Computed values

BaNiSn2Ge (I4mm) by PBEsol -> formation energy from the elements -0.54 eV per atom
Mg₂Sn₃S₃Se₂ (R-3m) by PBEsol -> formation energy from the elements -0.77 eV per atom
AgTl₄AlSe₈ (P-42m) by optB88-vdW -> formation energy from the elements -0.29 eV per atom
Cd4Bi6O13 (Amm2) by r²SCAN -> formation energy from the elements -1.24 eV per atom